When MnSO4 in Pmn21 is calculated with r2SCAN+U, the mean Bader atomic volume of manganese is 10.6 Å³, the mean Bader atomic volume of sulfur is 3.4 Å³ and the mean Bader atomic volume of oxygen is 13.9 Å³. When Sb2OF8 in P2/c is calculated with r2SCAN+rVV10, the mean Bader atomic volume of antimony is 8.8 Å³, the mean Bader atomic volume of oxygen is 15.9 Å³ and the mean Bader atomic volume of fluorine is 14.5 Å³. When Sc4SiTe2Se in P2/m, #10 is calculated with r2SCAN meta-GGA, the mean Bader atomic volume of scandium is 12.0 Å³, the mean Bader atomic volume of silicon is 31.5 Å³, the mean Bader atomic volume of tellurium is 37.0 Å³ and the mean Bader atomic volume of selenium is 30.3 Å³. When calcium actinium hydride (CaAc2H8) in Immm, #71 is calculated with r2SCAN meta-GGA, the mean Bader atomic volume of calcium is 13.8 Å³, the mean Bader atomic volume of actinium is 23.1 Å³ and the mean Bader atomic volume of hydrogen is 10.2 Å³. When Ba3Fe2Sn7 intermetallic in Cmmm, #65 is calculated with r2SCAN meta-GGA, the mean Bader atomic volume of barium is 27.3 Å³, the mean Bader atomic volume of iron is 18.0 Å³ and the mean Bader atomic volume of tin is 32.7 Å³. When NiPdCuSn intermetallic in I-4m2, #119 is calculated with r2SCAN meta-GGA, the mean Bader atomic volume of nickel is 12.4 Å³, the mean Bader atomic volume of palladium is 16.5 Å³, the mean Bader atomic volume of copper is 11.9 Å³ and the mean Bader atomic volume of tin is 15.9 Å³. We ran r2SCAN+rVV10 on C8H18N12 in P-1, #2 and found that its mean Bader atomic volume of carbon is 7.2 Å³, its mean Bader atomic volume of hydrogen is 5.0 Å³ and its mean Bader atomic volume of nitrogen is 13.6 Å³. We ran r2SCAN meta-GGA on CrFe2Rh intermetallic in Pmm2, #25 and found that its mean Bader atomic volume of chromium is 10.7 Å³, its mean Bader atomic volume of iron is 12.0 Å³ and its mean Bader atomic volume of rhodium is 16.8 Å³. When Y4Rh7Sb6 in Im-3m is calculated with r2SCAN meta-GGA, the mean Bader atomic volume of yttrium is 14.7 Å³, the mean Bader atomic volume of rhodium is 19.8 Å³ and the mean Bader atomic volume of antimony is 22.9 Å³. When Na8PbO6 in R-3 is calculated with r2SCAN meta-GGA, the mean Bader atomic volume of sodium is 8.6 Å³, the mean Bader atomic volume of lead is 15.2 Å³ and the mean Bader atomic volume of oxygen is 18.9 Å³. We ran r2SCAN meta-GGA on V4FeRu3 intermetallic in Pmmm, #47 and found that its mean Bader atomic volume of vanadium is 9.6 Å³, its mean Bader atomic volume of iron is 13.3 Å³ and its mean Bader atomic volume of ruthenium is 17.8 Å³. When Y3IrAg2 intermetallic in Cmmm, #65 is calculated with r2SCAN meta-GGA, the mean Bader atomic volume of yttrium is 15.9 Å³, the mean Bader atomic volume of iridium is 30.9 Å³ and the mean Bader atomic volume of silver is 28.0 Å³.